We ran ωB97M-V/SMD//B3LYP-D4 on the aqueous cleavage of the Ge-Si bond of GeF3-SiH3 (a cluster model of SiGe) by HF2⁻ (3 further explicit waters, etchant at 1 mol/L, associative path) (remark: this method missed its lab check; no saddle was found, so a constrained structure stands in for it) and found that its ΔE$_{elec}$ of TS1 (Ge-F formation) vs. separated reactants is -29.0 kJ mol⁻¹. When the aqueous cleavage of the Ge-H bond of GeH(SiH3)F-H (a cluster model of SiGe) by OH⁻ (3 further explicit waters, etchant at 1 mol/L, associative path) is calculated with ωB97M-V/SMD//B3LYP-D4 (remark: this method missed its lab check; no saddle was found, so a constrained structure stands in for it), the ΔE$_{elec}$ of TS1 (Ge-O formation) vs. separated reactants is -22.1 kJ mol⁻¹ and the electronic energy of TS2 (Ge-H bond cleavage) relative to the separated reactants is 37.9 kJ mol⁻¹.